TaNbCo₂Si₂ (#115)
functional: r2SCAN
static relative permittivity: 29.5

Mg₃Zn₃Te₅Se (#8)
functional: rVV10
frequency of the lowest Γ-point optical mode (negative values denote imaginary frequencies): 42.24 cm-1